Ca2OCl2 [Ibam], (010) surface by r²SCAN -> surface energy γ 0.42 J/m^2